DFT results

| formula | case | functional | remark | W 4f7/2 BE shift from W with 6 bonded F neighbors in WF6 vapor (WF of the adsorbate-free surface added) [eV] |
|---|---|---|---|---|
| bare Co(0001) | W atom (bonded to 6 F, and to Co of the surface) of intact adsorbed WF6, coverage 1.19 per nm² | PBEsol ΔSCF on r2SCAN+rVV10 geometries | not checked against measurements; partly dissociated, with a bond stretched by over 18%; about the mean of a spin-split line; less sure for a transition metal in a compound | -6.17 |